Calculated properties

r²SCAN+rVV10 gives chalcopyrite CdSnSb$_{2}$ a ρ of 5.73 g/cm^3, an energy relative to the most stable decomposition products of -5 meV per atom, a cohesive energy (E$_{coh}$) of 2.65 eV/atom and a N(E$_{F}$) of 0.00 per eV per atom.
r²SCAN predicts that Zn5OSe4 [I-4m2] has a ρ of 5.47 g/cm^3, an energy relative to the most stable decomposition products of 91 meV per atom and a cohesive energy (E$_{coh}$) of 2.95 eV/atom.
r²SCAN gives tetragonal BaPd$_{2}$In$_{2}$ [P4/nmm] a ρ of 7.78 g/cm^3, an energy relative to the most stable decomposition products of 18 meV per atom, a cohesive energy (E$_{coh}$) of 3.69 eV/atom and a N(E$_{F}$) of 0.54 per eV per atom.
r²SCAN+rVV10 gives Li2BaMg2Ge2 [R-3m] a ρ of 3.63 g/cm^3, an energy relative to the most stable decomposition products of -6 meV per atom, a cohesive energy (E$_{coh}$) of 2.97 eV/atom and a N(E$_{F}$) of 0.06 per eV per atom.
In experiments on Ta3B4 (Immm), the density is 13.6 g/cm³ (Nb3B4 type, X-ray). r²SCAN gives Ta3B4 [Immm] a ρ of 13.49 g/cm^3, an energy relative to the most stable decomposition products of 0 meV per atom, a cohesive energy (E$_{coh}$) of 7.77 eV/atom and a N(E$_{F}$) of 0.24 per eV per atom.
When GeSe (Pnma) is measured, the density is 5.6 g/cm³ (orthorhombic, 298 K). vdW-DF-cx predicts that alpha-germanium(II) selenide [Pnma] has a ρ of 5.61 g/cm^3 and an energy relative to the most stable decomposition products of 7 meV per atom.
r²SCAN predicts that orthorhombic YInN$_{2}$ [Pna2$_{1}$] has a ρ of 5.76 g/cm^3 and a cohesive energy (E$_{coh}$) of 4.93 eV/atom.
r²SCAN+rVV10 gives tetragonal BaZnAsH [P4/nmm] a ρ of 5.53 g/cm^3, an energy relative to the most stable decomposition products of 84 meV per atom and a cohesive energy (E$_{coh}$) of 3.13 eV/atom.